Calculated properties

crystal, space group, method, computed energy band gap [eV], experimental value
MoB2, R-3m, vdW-DF3-opt2, 0.00, "MoB2 (phase not stated): band gap = 0 eV (a metal, no gap)"